1. AlBrCl₃* → AlBrCl₂* + Cl* on the Al-terminated D0₂₃ ZrAl₃(110) surface: harmonic transition-state theory on r2SCAN+rVV10//rev-vdW-DF2 (remark: the same calculation in rev-vdW-DF2 missed its lab check on barriers; only an estimate, as no saddle converged; a reactant or product has no intact minimum) log10 of the reverse rate coefficient in s⁻¹ per surface site at 300 °C, for unit coverages of the reacting species 8.2
2. gaseous Ir(OH)3, name: trihydroxoiridium: binary-encounter-Bethe (BEB) theory on G0W0 levels//ωB97X-D3(BJ) (remark: not checked against measurements) total ionisation cross section σ_ion for 10 eV electrons 0.380 Å², total ionisation cross section σ_ion for 12 eV electrons 1.10 Å², total ionisation cross section σ_ion for 15 eV electrons 2.47 Å², total ionisation cross section σ_ion for 20 eV electrons 5.08 Å², total ionisation cross section σ_ion for 30 eV electrons 8.77 Å², total ionisation cross section σ_ion for 50 eV electrons 12.0 Å²
3. B4 OZn, Ni interstitial defect (Niᵢ), charge state +2, 2 unpaired electrons, free-carrier scattering neglected, directionally averaged: PBEsol (partly with r2SCAN force constants) + T-matrix and Boltzmann transport (remark: the same calculation in r2SCAN missed its lab check on dopants that give free carriers; the defect's scattering is probably a little low; leaves out scattering by the defect's spin or reorientation) lattice contribution to the thermal conductivity at room temperature with 1 × 10¹⁷ defects per cm³ 46.3 W/(m·K), lattice thermal conductivity κ_L (300 K, 1e18 defects/cm³) 45.9 W/(m·K), κ_L at room temperature with 1 × 10¹⁹ defects/cm³ 42.5 W/(m·K), κ_L at room temperature with 1 × 10²⁰ defects/cm³ 28.6 W/(m·K), 300 K lattice thermal conductivity at a defect density of 1E21 cm-3 12.3 W/(m·K)
4. amorphous In-Ga oxide (In:Ga = 3:1), Ga atom (bonded to 4 O at 1.82 to 1.94 Å), defect-free, quenched sample 8: r2SCAN with semicore states (remark: such values missed their lab check; a learned potential made the glass) ⁷¹Ga QCC (C_Q) 18.9 MHz
5. T-phase (P4mm) PbTiO₃ (001) layer between two grounded Al (001) contacts, 16 cation planes thick, ending in TiO2 below and PbO above, fcc Al strained to fit the film, abrupt single-domain model, polarized away from the top interface, planes counted from the interface that the polarization points away from: r2SCAN+rVV10 (remark: not checked against measurements; an electrode reconstructed) out-of-plane polar cation–anion displacement δ_z in cation plane 7 0.34 Å, out-of-plane polar cation–anion displacement δ_z in cation plane 8 0.26 Å, out-of-plane polar cation–anion displacement δ_z in cation plane 9 0.33 Å, out-of-plane polar cation–anion displacement δ_z in cation plane 10 0.25 Å, out-of-plane polar cation–anion displacement δ_z in cation plane 11 0.30 Å, out-of-plane polar cation–anion displacement δ_z in cation plane 12 0.21 Å
6. TiO₂ in non-crystalline form, reaction Ti-O + HCl → Ti-Cl + H-O of one molecule with one Ti-O bond, product, from one representative scissile bond (2.02 Å) with the attacked Ti centre bound to 6 O and the leaving-group O bound to 3 Ti at 101° and 138° to the scissile bond: r2SCAN+rVV10 (remark: a learned potential made the glass; other bonds change too; the molecule splits at another bond first; the attacked bond doesn't fully break) Ti–O distance for the scissile bond (attacked to departing atom) 2.06 Å, separation between the Ti under attack and the incoming molecule's Cl 2.43 Å, Cl(molecule)–H(transferred) distance 3.67 Å, distance d(O–H) between the leaving and transferred atoms 1.00 Å
7. α-cristobalite SiO₂(101) surface with 4.9 single silanol groups/nm², reaction O-SiI3* + NH3 → O-SiI2(NH2)* + HI (co-reactant's ligand exchange; following O-H* + SiI4 → O-SiI3* + HI; the grafted Si is bonded to one O of the surface), simulation cell of area 1.63 nm²: r2SCAN+rVV10 energy of the slab's highest occupied state with respect to vacuum prior to reaction -6.91 eV, energy of the slab's lowest unoccupied state relative to the vacuum level before reaction -2.83 eV, vacuum-referenced highest occupied level of the reacted slab once any volatile product has desorbed -6.89 eV, energy of the slab's lowest unoccupied state relative to the vacuum level after reaction and removal of any gas-phase product -2.00 eV
8. the reaction SiHF2* → SiF2* + H* on Ir(100): RPBE//rev-vdW-DF2 (remark: not checked against measurements) energy change of the surface reaction, each species adsorbed on its own -1.18 eV
9. Ga-Zn-O in the amorphous phase (Ga:Zn at. ratio 1:1), Zn atom (with a share of the trapped electrons; neighbours O at 2.02, 2.06 and 2.09 Å; nearest metal Ga at 2.52 Å; 1.53 Å from the defect) at an O vacancy (charge 0; the missing O was bonded to 2 Ga and 1 Zn; nearest metals Zn at 1.5 Å, Ga at 1.6 Å, Ga at 2.5 Å, Zn at 3.0 Å and Ga at 3.3 Å): HSE06 on r2SCAN geometries (remark: such values missed their lab check; a learned potential made the glass) ⁶⁷Zn quadrupolar coupling constant C_Q -16.5 MHz, quadrupolar asymmetry parameter η_Q 0.41
10. amorphous mixed oxide of indium, gallium and zinc in the atomic proportions 1:2:1, O atom (bonded to 1 In and 2 Ga; 3.01 Å from the defect) at an O vacancy holding one H (charge +1; as H on metal; the missing O was bonded to 1 In, 1 Ga and 1 Zn; nearest metals Zn at 2.0 Å, Ga at 2.0 Å, In at 2.9 Å, Ga at 3.1 Å and Ga at 3.2 Å): LAK on r2SCAN geometries (remark: such values missed their lab check; a learned potential made the glass) ¹⁷O quadrupolar coupling constant C_Q 5.52 MHz
11. HfO₂ (amorphous, 6.7 surface F per nm²), surface Hf atom (bonded to 5 O and F, and to Cl of the adsorbate; 3.4 Å below the adsorbate-free surface's top heavy atom) beside reacted Si2Cl6 (split into Cl5FSi2 (with F from the slab, on Hf) and Cl (on Hf)), 0.84 nm⁻² coverage: PBEsol ΔSCF on r2SCAN+rVV10 geometries (remark: its lab check passed, but had no case like this; one small patch, and a learned potential made the glass; the surface is metastable, as it has a lower form; other products may be lower; less sure for a transition metal in a compound) E_B(Hf 4f7/2) − E_B(substrate Hf 4f7/2) 0.64 eV
12. bare Ge(001)-2×1 surface, reaction Si3H8(g) → SiH(SiH3)2* + H* (dissociative adsorption; SiH(SiH3)2 goes to the Sn atom and H to the Ge atom) at neighbouring atoms of two dimers in one row (bare Ge and bare Sn), surface supercell of 2.56 nm²: rev-vdW-DF2//r2SCAN+rVV10 (remark: not checked against measurements) adsorption energy of the reactant before it reacts (negative values mean binding) -0.61 eV
13. solid B3N3Cl6 (SMILES ClB1N(Cl)B(Cl)N(Cl)B(Cl)N1Cl), molecular crystal, space group R3, 1 formula unit per primitive cell: PBE0-D4//rev-vdW-DF2 (remark: the same calculation in rev-vdW-DF2 missed its lab check on differences between like compounds; melting and decomposition are ignored) log₁₀[p_vap(25 °C)/Pa] -0.7, log₁₀[p_vap(75 °C)/Pa] 1.6, log₁₀[p_vap(125 °C)/Pa] 3.4, log₁₀[p_vap(175 °C)/Pa] 4.7, sublimation temperature T_sub at a vapour pressure of 1 mmHg 361 K
14. Ta in place of one Ru atom 4.4 Å below the Ru(10-11) surface: RPBE on rescaled rev-vdW-DF2 geometries (remark: the same calculation in rev-vdW-DF2 missed its lab check on pure metals) Ta_Ru defect formation energy with chemical potentials from solid Ta and solid Ru -0.75 eV
15. rutile O₂Sn in P4₂/mnm, Ga–Ga complex (GaSn–GaSn), most stable configuration of each charge state: r2SCAN meta-GGA (remark: the pair may not be bound; not checked against measurements) relaxation volume at charge -2, Fermi level at the top of the valence band -7.7 Å³, relaxation volume (charge state -2, electron reservoir at the CBM) -24.8 Å³, dE_f/dε_∥ ((001) biaxial strain, tension positive, charge state -2, E_F = E_VBM) 65 meV/%, slope of defect formation energy vs. tensile strain, uniaxial stress along [100], charge -2, Fermi level at the valence band edge 13 meV/%
16. otherwise hydrogen-terminated Si(110) surface, band of the Si-H stretch of SiH bonded to three Si (the lower in wavenumber of 2 such; one mode per cell) at the reacting site after the step GaCl3(g) → GaCl2* + Cl* (at two bonded surface atoms (bare Si and bare Si)), simulation cell of 1.3 nm²: rev-vdW-DF2 (remark: not checked against measurements; the product may have lower forms) out-of-plane IR intensity per cell 5.8 km/mol